First-principles data

Calculations on Sr2Ca3Bi2O2 (strontium calcium bismuth oxide) (P-4m2) with r²SCAN0 yield a ΔH_mix relative to Sr5Bi2O2 (P4/mmm) and Ca5Bi2O2 (P4/mmm) of 11.19 meV/atom.